r2SCAN+rVV10 predicts that hafnium carbide (100) on a rhombohedral gallium oxide (011̄2) substrate (remark: this method failed a lab check: work of separation) has an ideal work of separation (W_sep) of 1.27 J m-2.
r2SCAN+rVV10 predicts that tungsten trioxide (001) on a copper cadmium tin sulfide (001) substrate has an ideal work of separation (W_sep) of 0.48 J m-2, a minimum interfacial distance of 2.04 Å and an interfacial dipole shift of 0.40 eV.
r2SCAN+rVV10 predicts that Ni₃Sn₄(201̄) on a CaIn₂P₂(0001) substrate (remark: this method failed a lab check: work of separation) has an ideal work of separation (W_sep) of 1.89 J m-2.
r2SCAN+rVV10 predicts that P4/mcc TaTe4(100) on Fd-3m LiGa(100) has an ideal work of separation (W_sep) of 1.10 J m-2, a minimum interfacial distance of 2.62 Å and a ΔΦ (film relative to the substrate) of 0.97 eV.